MgNi2O3 (Cmmm) (on the lattice of MgCu2O3) was studied in PBEsol+DMFT, where its largest lasting moment of a d shell in the paramagnet equals 1.809 μB and its largest instantaneous moment of a d shell equals 1.864 μB.